According to r2SCAN+rVV10, H2S adsorbed on Si(100)-(2×1), with one Br on each dimer atom (coverage 0.85 per nm², intact) has a minimum nonbonded H(ads)···Br(surf) distance of 3.06 angstrom and a largest-magnitude change in S-H bond length on adsorption (signed) of 0.001 angstrom.